Simulation summary

Within r²SCAN+rVV10//rev-vdW-DF2, the reaction Cu(hfac)2(g) + 2 Zn(C2H5)2(g) → Cu(s) + 2 Zn(C2H5)(hfac)(g) + C2H4(g) + C2H6(g) (hfac: hexafluoroacetylacetonate) (remark: this method missed its lab check, putting depositions too far uphill) is found to have an electronic energy of reaction of -2.39 eV, a Gibbs free energy of reaction at 200 °C and 1 bar partial pressure of each gas of -3.14 eV, a Gibbs free energy of reaction at 300 °C and 1 bar partial pressure of each gas of -3.30 eV and a Gibbs free energy of reaction at 400 °C and 1 bar partial pressure of each gas of -3.45 eV.
the reaction Ir(cod)Cp(g) + 33/2 O2(g) → Ir(s) + 13 CO2(g) + 3/2 H2(g) + 7 H2O(g) (cod: 1,5-cyclooctadiene) was studied in rev-vdW-DF2 (remark: this method missed its lab check, putting depositions too far uphill), where its electronic energy of reaction equals -68.59 eV, its Gibbs free energy of reaction at 200 °C and 1 bar partial pressure of each gas equals -70.94 eV, its Gibbs free energy of reaction at 300 °C and 1 bar partial pressure of each gas equals -71.46 eV and its Gibbs free energy of reaction at 400 °C and 1 bar partial pressure of each gas equals -72.00 eV.
the reaction TiF4(g) + 12 SiH2I2(g) → TiSi2(s) + 6 SiI4(g) + 4 SiH3F(g) + 6 H2(g) was studied in optB88-vdW//rev-vdW-DF2 (remark: this method missed its lab check, putting depositions too far uphill), where its electronic energy of reaction equals -0.40 eV, its Gibbs free energy of reaction at 200 °C and 1 bar partial pressure of each gas equals -1.04 eV, its Gibbs free energy of reaction at 300 °C and 1 bar partial pressure of each gas equals -1.14 eV and its Gibbs free energy of reaction at 400 °C and 1 bar partial pressure of each gas equals -1.26 eV.
Within RPBE//rev-vdW-DF2, the reaction Ru(dmbd)(CO)3(g) + 5 O3(g) → Ru(s) + 9 CO2(g) + 5 H2(g) (dmbd: 2,3-dimethylbutadiene) (remark: this method missed its lab check, putting depositions too far uphill) is found to have an electronic energy of reaction of -36.84 eV, a Gibbs free energy of reaction at 200 °C and 1 bar partial pressure of each gas of -42.08 eV, a Gibbs free energy of reaction at 300 °C and 1 bar partial pressure of each gas of -43.03 eV and a Gibbs free energy of reaction at 400 °C and 1 bar partial pressure of each gas of -43.99 eV.
the reaction Sc(Me-amd)Cp2(g) + 2 SiHCl3(g) → ScSi(s) + SiCl4(g) + 5/2 CpH(g) + 1/4 C2H2(g) + HCN(g) + 5/4 H2(g) + 1/2 N2(g) + 2 HCl(g) (Me-amd: N,N'-dimethylacetamidinate) was studied in optB88-vdW//rev-vdW-DF2 (remark: this method missed its lab check, putting depositions too far uphill), where its electronic energy of reaction equals 7.66 eV, its Gibbs free energy of reaction at 200 °C and 1 bar partial pressure of each gas equals 3.49 eV, its Gibbs free energy of reaction at 300 °C and 1 bar partial pressure of each gas equals 2.74 eV and its Gibbs free energy of reaction at 400 °C and 1 bar partial pressure of each gas equals 2.00 eV.
Within r²SCAN+rVV10//rev-vdW-DF2, the overall reaction W(CO)6(g) + (18/5) CH3CH(CH3)OH(g) → W(s) + (24/5) CH3C(CH3)O(g) + (12/5) CO2(g) (remark: this method missed its lab check, putting depositions too far uphill) is found to have an electronic energy of reaction of -0.79 eV, a Gibbs free energy of reaction at 200 °C and 1 bar partial pressure of each gas of -2.89 eV, a Gibbs free energy of reaction at 300 °C and 1 bar partial pressure of each gas of -3.28 eV and a Gibbs free energy of reaction at 400 °C and 1 bar partial pressure of each gas of -3.67 eV.
Within rev-vdW-DF2, the reaction Mo2N(s) + MoI4(g) → 2 MoI2(s) + MoN(s) (remark: this method missed its lab check, putting depositions too far uphill) is found to have an electronic energy of reaction of -2.75 eV, a Gibbs free energy of reaction at 200 °C and 1 bar partial pressure of each gas of -1.49 eV, a Gibbs free energy of reaction at 300 °C and 1 bar partial pressure of each gas of -1.24 eV and a Gibbs free energy of reaction at 400 °C and 1 bar partial pressure of each gas of -0.99 eV.
the reaction HfI4(g) + SiCl4(g) + 4 H2(g) → HfSi(s) + 4 HCl(g) + 4 HI(g) was studied in RPBE//rev-vdW-DF2 (remark: this method missed its lab check, putting depositions too far uphill), where its electronic energy of reaction equals 6.14 eV, its Gibbs free energy of reaction at 200 °C and 1 bar partial pressure of each gas equals 4.57 eV, its Gibbs free energy of reaction at 300 °C and 1 bar partial pressure of each gas equals 4.26 eV and its Gibbs free energy of reaction at 400 °C and 1 bar partial pressure of each gas equals 3.96 eV.
the reaction CoCp(CO)2(g) + Si2H6(g) → CoSi2(s) + CpH(g) + 2 CO(g) + 5/2 H2(g) was studied in RPBE//rev-vdW-DF2 (remark: this method missed its lab check, putting depositions too far uphill), where its electronic energy of reaction equals 0.11 eV, its Gibbs free energy of reaction at 200 °C and 1 bar partial pressure of each gas equals -2.01 eV, its Gibbs free energy of reaction at 300 °C and 1 bar partial pressure of each gas equals -2.42 eV and its Gibbs free energy of reaction at 400 °C and 1 bar partial pressure of each gas equals -2.83 eV.
the net reaction Co(CH2CHCH2)(CO)3 (gas) + 3 O2 (gas) ⟶ Co (solid) + 3 CO2 (gas) + 3 CO (gas) + 5/2 H2 (gas) was studied in rev-vdW-DF2 (remark: this method missed its lab check, putting depositions too far uphill), where its electronic energy of reaction equals -9.40 eV, its Gibbs free energy of reaction at 200 °C and 1 bar partial pressure of each gas equals -12.58 eV, its Gibbs free energy of reaction at 300 °C and 1 bar partial pressure of each gas equals -13.14 eV and its Gibbs free energy of reaction at 400 °C and 1 bar partial pressure of each gas equals -13.70 eV.
the reaction Cu(P(CH3)3)(acac)(g) + 3 Al(CH3)3(g) → CuAl2(s) + Al(acac)(CH3)2(g) + P(CH3)3(g) + 7 CH3(g) (acac: acetylacetonate) was studied in r²SCAN+rVV10//rev-vdW-DF2 (remark: this method missed its lab check, putting depositions too far uphill), where its electronic energy of reaction equals 8.38 eV, its Gibbs free energy of reaction at 200 °C and 1 bar partial pressure of each gas equals 4.80 eV, its Gibbs free energy of reaction at 300 °C and 1 bar partial pressure of each gas equals 4.18 eV and its Gibbs free energy of reaction at 400 °C and 1 bar partial pressure of each gas equals 3.57 eV.
the reaction Ni(CH2CHCH2)Cp(g) + (CH3)2NNH2(g) → Ni(s) + 8/3 CH3CHCH2(g) + 2 HCN(g) was studied in rev-vdW-DF2 (remark: this method missed its lab check, putting depositions too far uphill), where its electronic energy of reaction equals 0.77 eV, its Gibbs free energy of reaction at 200 °C and 1 bar partial pressure of each gas equals -1.76 eV, its Gibbs free energy of reaction at 300 °C and 1 bar partial pressure of each gas equals -2.23 eV and its Gibbs free energy of reaction at 400 °C and 1 bar partial pressure of each gas equals -2.71 eV.
Within r²SCAN+rVV10//rev-vdW-DF2, the reaction 2 Mo(C6H6)2(g) + 1/2 (CH3)2NNH2(g) → Mo2N(s) + 4 C6H6(g) + CH4(g) (remark: this method missed its lab check, putting depositions too far uphill) is found to have an electronic energy of reaction of -4.90 eV, a Gibbs free energy of reaction at 200 °C and 1 bar partial pressure of each gas of -6.85 eV, a Gibbs free energy of reaction at 300 °C and 1 bar partial pressure of each gas of -7.24 eV and a Gibbs free energy of reaction at 400 °C and 1 bar partial pressure of each gas of -7.62 eV.
the reaction Zr(N(CH3)2)4(g) + 3 Al(CH3)3(g) → ZrAl3(s) + 4 CH3NCH2(g) + 5/2 C2H6(g) + 4 CH4(g) was studied in rev-vdW-DF2 (remark: this method missed its lab check, putting depositions too far uphill), where its electronic energy of reaction equals 0.32 eV, its Gibbs free energy of reaction at 200 °C and 1 bar partial pressure of each gas equals -2.98 eV, its Gibbs free energy of reaction at 300 °C and 1 bar partial pressure of each gas equals -3.64 eV and its Gibbs free energy of reaction at 400 °C and 1 bar partial pressure of each gas equals -4.28 eV.
Within rev-vdW-DF2, the reaction Cu(hfac)2(g) + Al(CH3)3(g) → CuAl(s) + 7/4 Hhfac(g) + 3/4 CH3CCH(g) + 3/2 CH3F(g) + 1/2 CO(g) (Hhfac: hexafluoroacetylacetone (enol), hfac: hexafluoroacetylacetonate) (remark: this method missed its lab check, putting depositions too far uphill) is found to have an electronic energy of reaction of 0.73 eV, a Gibbs free energy of reaction at 200 °C and 1 bar partial pressure of each gas of -1.04 eV, a Gibbs free energy of reaction at 300 °C and 1 bar partial pressure of each gas of -1.39 eV and a Gibbs free energy of reaction at 400 °C and 1 bar partial pressure of each gas of -1.74 eV.
Within r²SCAN+rVV10//rev-vdW-DF2, the reaction Ru(acac)2(CO)2(g) + 6 AlH3(N(CH3)3)(g) → RuAl6(s) + 2 CH3CCC(CH3)O(g) + 6 N(CH3)3(g) + 2 CO(g) + 8 H2(g) + 2 H2O(g) (acac: acetylacetonate) (remark: this method missed its lab check, putting depositions too far uphill) is found to have an electronic energy of reaction of 4.37 eV, a Gibbs free energy of reaction at 200 °C and 1 bar partial pressure of each gas of -4.77 eV, a Gibbs free energy of reaction at 300 °C and 1 bar partial pressure of each gas of -6.56 eV and a Gibbs free energy of reaction at 400 °C and 1 bar partial pressure of each gas of -8.35 eV.
Within r²SCAN+rVV10//rev-vdW-DF2, the reaction 1/2 [RuF5]2(g) + 6 Al(CH3)3(g) → RuAl(s) + 5 Al(CH3)2F(g) + 8 CH3(g) (remark: this method missed its lab check, putting depositions too far uphill) is found to have an electronic energy of reaction of 1.37 eV, a Gibbs free energy of reaction at 200 °C and 1 bar partial pressure of each gas of -3.73 eV, a Gibbs free energy of reaction at 300 °C and 1 bar partial pressure of each gas of -4.65 eV and a Gibbs free energy of reaction at 400 °C and 1 bar partial pressure of each gas of -5.56 eV.
the reaction 5 Ni(Me-amd)2(g) + 7/2 Al(CH3)3(g) → Ni5Al3(s) + 1/2 Al(Me-amd)(CH3)2(g) + 19/2 CH3CHNCH3(g) + 19/2 HCN(g) + 19/2 CH4(g) (Me-amd: N,N'-dimethylacetamidinate) was studied in rev-vdW-DF2 (remark: this method missed its lab check, putting depositions too far uphill), where its electronic energy of reaction equals 1.86 eV, its Gibbs free energy of reaction at 200 °C and 1 bar partial pressure of each gas equals -13.00 eV, its Gibbs free energy of reaction at 300 °C and 1 bar partial pressure of each gas equals -15.79 eV and its Gibbs free energy of reaction at 400 °C and 1 bar partial pressure of each gas equals -18.54 eV.
Within RPBE//rev-vdW-DF2, the reaction 2 MoO2F2(g) + 3/2 CH3CH2I(g) → Mo(s) + MoOF4(g) + 3 CO(g) + 3 H2(g) + 3/2 HI(g) (remark: this method missed its lab check, putting depositions too far uphill) is found to have an electronic energy of reaction of 6.13 eV, a Gibbs free energy of reaction at 200 °C and 1 bar partial pressure of each gas of 2.22 eV, a Gibbs free energy of reaction at 300 °C and 1 bar partial pressure of each gas of 1.58 eV and a Gibbs free energy of reaction at 400 °C and 1 bar partial pressure of each gas of 0.93 eV.
the reaction 5 TaI5(g) + 6 NH3(g) → Ta5N6(s) + 9 H2(g) + 25/2 I2(g) was studied in rev-vdW-DF2 (remark: this method missed its lab check, putting depositions too far uphill), where its electronic energy of reaction equals 8.08 eV, its Gibbs free energy of reaction at 200 °C and 1 bar partial pressure of each gas equals 0.77 eV, its Gibbs free energy of reaction at 300 °C and 1 bar partial pressure of each gas equals -0.31 eV and its Gibbs free energy of reaction at 400 °C and 1 bar partial pressure of each gas equals -1.39 eV.
the reaction Ni(acac)2(g) + 5 Al(CH3)3(g) + 2 H2(g) → NiAl3(s) + 2 AlH2(acac)(g) + 15 CH3(g) (acac: acetylacetonate) was studied in rev-vdW-DF2 (remark: this method missed its lab check, putting depositions too far uphill), where its electronic energy of reaction equals 22.50 eV, its Gibbs free energy of reaction at 200 °C and 1 bar partial pressure of each gas equals 15.36 eV, its Gibbs free energy of reaction at 300 °C and 1 bar partial pressure of each gas equals 14.13 eV and its Gibbs free energy of reaction at 400 °C and 1 bar partial pressure of each gas equals 12.93 eV.
the reaction 5 Ti(N(CH3)2)4(g) + 9 SiH2Cl2(g) → Ti5Si3(s) + 6 SiHCl3(g) + 20 CH3NCH2(g) + 16 H2(g) was studied in optB88-vdW//rev-vdW-DF2 (remark: this method missed its lab check, putting depositions too far uphill), where its electronic energy of reaction equals 27.23 eV, its Gibbs free energy of reaction at 200 °C and 1 bar partial pressure of each gas equals 5.71 eV, its Gibbs free energy of reaction at 300 °C and 1 bar partial pressure of each gas equals 1.97 eV and its Gibbs free energy of reaction at 400 °C and 1 bar partial pressure of each gas equals -1.80 eV.